With r2SCAN+rVV10, we obtain for polar orthorhombic ZrO<sub>2</sub> (space group 29) with cation-site Nd at 6.25% and compensating O vacancies on 1.56% of the O sublattice (stress-free, one quasi-random Zr30Nd2O63 cell, single domain, axis 1 the long one and 3 along the polarization as counted from fluorite) (remark: not checked against measurements) a piezoelectric charge coefficient (d33) of -3.2 pm/V, a piezoelectric charge coefficient (d31) of -2.0 pm/V, a piezoelectric charge coefficient (d32) of -3.6 pm/V, a piezoelectric charge coefficient (d15) of -3.2 pm/V, a piezoelectric charge coefficient (d24) of 8.6 pm/V and a piezoelectric strain coefficient d33,f of a laterally clamped film, along c of -4.98 pm/V.